DFT results

## cyclo[C(C)CCHCHCHCH] adsorbed on Mo(110)
rev-vdW-DF2 results
adsorbate net charge from Bader charge analysis: -1.95 e
ΔΦ upon adsorption (1 adsorbate per 1.12 nm²): -0.30 eV
maximum harmonic vibrational wavenumber of the adsorbate: 3072 1/cm

## Ta(NtBu)(NEt2)3 adsorbed on bare InP(110), associative (non-dissociative) adsorption at 0.51 nm⁻²
r2SCAN+rVV10 results
Q<sub>Bader</sub>(adsorbate), net: 0.06 e
vacuum level shift upon adsorption: -1.12 eV

## RuH2(PF3)2 adsorbed on Ru/Si-terminated CsCl-type RuSi(110)
rev-vdW-DF2 results
adsorbate net charge from Bader charge analysis: -0.56 e
ΔΦ upon adsorption (1 adsorbate per 0.97 nm²): 0.54 eV
maximum harmonic vibrational wavenumber of the adsorbate: 1516 1/cm

## HCl adsorbed on silicon-terminated CoSi<sub>2</sub>(111) after deposition of 16.1 at./nm² of silicon, cell cross-section 1.12 nm^2
rev-vdW-DF2 results
adsorbate net charge from Bader charge analysis: -0.08 e
adsorption-induced work function shift Δφ: 0.30 eV
maximum harmonic vibrational wavenumber of the adsorbate: 2414 1/cm

## atomic Cu adsorbed on Al-terminated θ-CuAl2(001) precovered with 4.1 CH3 per nm², cell cross-section 1.46 nm^2
rev-vdW-DF2 results
remark: the surface itself rearranges; an adsorbed atom has sunk below the surface
adsorbate net charge from Bader charge analysis: -1.39 e
adsorption-induced work function shift Δφ: -0.01 eV
maximum harmonic vibrational wavenumber of the adsorbate: 189 1/cm

## Hf(OtBu)4 adsorbed on TiN(111), with a full layer of O in the places of the next N, and H on one O in three, coverage 0.62 per nm², intact
r2SCAN+rVV10 results
remark: an idealized termination; at best metastable, as a reacted form is lower in r2SCAN+rVV10
Q<sub>Bader</sub>(adsorbate), net: 0.12 e
ΔWF on adsorption: -0.45 eV

## SiCl2 adsorbed on fluorinated monoclinic HfO2(-111), with 18.3 F per nm², coverage 0.76 per nm², intact
r2SCAN+rVV10 results
remark: the surface is metastable, as it has a lower form
Q<sub>Bader</sub>(adsorbate), net: 0.05 e
vacuum level shift upon adsorption: 0.31 eV

## Ir(111) with adsorbed CH<sub>2</sub>CHCHC
rev-vdW-DF2 results
adsorbate net charge from Bader charge analysis: -0.33 e
ΔΦ upon adsorption (1 adsorbate per 1.03 nm²): -0.80 eV
maximum harmonic vibrational wavenumber of the adsorbate: 3100 1/cm

## Pt(MeCp)Me3 adsorbed on fluorinated wurtzite ZnO(10-10), with 11.9 F per nm², associative (non-dissociative) adsorption at 0.75 nm⁻²
r2SCAN+rVV10 results
remark: the surface is metastable, as it has a lower form; a bond of the surface opens
Q<sub>Bader</sub>(adsorbate), net: 0.26 e
vacuum level shift upon adsorption: -1.97 eV

## EtSH adsorbed on amorphous InGaZnO4 with 6.9 OH per nm², associative (non-dissociative) adsorption at 0.86 nm⁻²
r2SCAN+rVV10 results
remark: one small patch, and a learned potential made the glass; the surface is metastable, as it has a lower form
Q<sub>Bader</sub>(adsorbate), net: 0.08 e
vacuum level shift upon adsorption: -0.51 eV

## HI adsorbed on the clean NiSi(010) surface, indexed in the Pnma setting with b shortest, associative (non-dissociative) adsorption at 0.89 nm⁻²
r2SCAN+rVV10 results
remark: the thin slab distorts; at best metastable, as a reacted form is lower in r2SCAN+rVV10
Q<sub>Bader</sub>(adsorbate), net: 0.06 e
ΔWF on adsorption: -0.46 eV

## adsorbed BCl<sub>3</sub> on clean RuAl(110), associative (non-dissociative) adsorption at 1.00 nm⁻²
r2SCAN+rVV10 results
remark: at best metastable, as a reacted form is lower in r2SCAN+rVV10
Q<sub>Bader</sub>(adsorbate), net: -0.05 e
ΔWF on adsorption: -0.65 eV

## SiH<sub>2</sub>Cl adsorbed at the (011) face of IrSi with Si termination (axis convention b < a < c)
rev-vdW-DF2 results
adsorbate net charge from Bader charge analysis: 0.39 e
ΔΦ upon adsorption (1 adsorbate per 1.57 nm²): -0.17 eV
maximum harmonic vibrational wavenumber of the adsorbate: 2167 1/cm

## GaEt3 adsorbed on bare W(110), associative (non-dissociative) adsorption at 0.88 nm⁻²
r2SCAN+rVV10 results
remark: at best metastable, as a reacted form is lower in r2SCAN+rVV10
Q<sub>Bader</sub>(adsorbate), net: -0.53 e
ΔWF on adsorption: -0.96 eV

## Ga(iPr)3 adsorbed on hydroxylated α-Al2O3(0001), with 15.3 bridging OH per nm², coverage 0.73 per nm², intact
r2SCAN+rVV10 results
Q<sub>Bader</sub>(adsorbate), net: -0.04 e
vacuum level shift upon adsorption: 0.56 eV

## OH on θ-TaN(0001) with a full NH layer in place of the next N layer, associative (non-dissociative) adsorption at 1.12 nm⁻²
r2SCAN+rVV10 results
remark: an idealized termination; at best metastable, as a reacted form is lower in r2SCAN+rVV10; a bond of the surface opens
Q<sub>Bader</sub>(adsorbate), net: -0.63 e
ΔWF on adsorption: 0.01 eV
adsorbate magnetic moment, Hirshfeld spin analysis, magnitude: 0.00 μB